Simulation summary

compound  symmetry  theory  remark  ω_max(Γ) [cm^-1]
LaCsS2O8  P-3m1  r²SCAN  without LO-TO splitting  1280